First-principles data

| Crystal | System | Theory | Remark | Net spin on the atom (in its Voronoi cell) [electrons] |
|---|---|---|---|---|
| elemental silicon (Si) | S_Si-V_Si pair, charge -1, spin 1/2, about Cs symmetry, nucleus: Si with 4 Si at 2.37 to 2.43 Å, 2.43 Å from the atom with the most spin, mean of 2 alike | r2SCAN on HSE06 geometries | sensitive to the k-mesh | 0.063 |